DFT results

formula; space group; functional; enthalpy of formation [eV/atom]
Sr2CdZn3; Imm2; r2SCAN; -0.3